DFT results

Bi6MoO12 (R-3), Se_i center | r2SCAN, against HSE06's band edges | EC − ED: 1.01 eV | acceptor ionization energy: 1.68 eV | distance of the deepest charge transition level from the closer band edge: 1.01 eV
fergusonite LuNbO4 (C2/c), Pb on Lu's site | r2SCAN, against HSE06's band edges | EC − ED: 2.92 eV | acceptor ionization energy: 2.31 eV | distance of the deepest charge transition level from the closer band edge: 2.31 eV | defect luminescence band maximum: 2.10 eV | classical energy barrier to non-radiative capture at the defect: 1.52 eV
GaAl3P4 (P-43m), Cu on Ga's site | r2SCAN, against HSE06's band edges | EC − ED: 2.14 eV | acceptor ionization energy: 0.82 eV | distance of the deepest charge transition level from the closer band edge: 0.98 eV | defect luminescence band maximum: 1.16 eV | classical energy barrier to non-radiative capture at the defect: 1.98 eV
Ca4Bi6O13 (Amm2), interstitial Cl | r2SCAN, against HSE06's band edges | EC − ED: 2.60 eV | acceptor ionization energy: 1.07 eV | distance of the deepest charge transition level from the closer band edge: 1.07 eV
beta-iron tetraphosphide, Ni_i center | r2SCAN, against HSE06's band edges | EC − ED: 1.40 eV | distance of the deepest charge transition level from the closer band edge: 0.33 eV
Mg2SnGeP4 (I-4), Al_Sn center | r2SCAN, against HSE06's band edges | EC − ED: 2.14 eV | acceptor ionization energy: 0.13 eV | distance of the deepest charge transition level from the closer band edge: 0.13 eV
SiO2 (silicon(IV) oxide) (Ibam), Fe_Si center | r2SCAN, against HSE06's band edges | EC − ED: 6.48 eV | acceptor ionization energy: 2.70 eV | distance of the deepest charge transition level from the closer band edge: 2.70 eV | defect luminescence band maximum: 3.72 eV | classical energy barrier to non-radiative capture at the defect: 2.86 eV
ordered Mg0.8Cd0.2Te (P3m1), Si_Te center | r2SCAN+rVV10, against HSE06's band edges | EC − ED: 1.84 eV | acceptor ionization energy: 1.04 eV | distance of the deepest charge transition level from the closer band edge: 1.04 eV
ScGaO3 (P63cm), Ru_Sc center | r2SCAN, against HSE06's band edges | EC − ED: 1.92 eV | acceptor ionization energy: 3.98 eV | distance of the deepest charge transition level from the closer band edge: 1.92 eV
BiIn3S4 (Cc), Mg_i center | a hydrogen-like model (on r2SCAN+rVV10's band mass) (remark: a hydrogen-like estimate) | EC − ED: 0.01 eV | distance of the deepest charge transition level from the closer band edge: 0.04 eV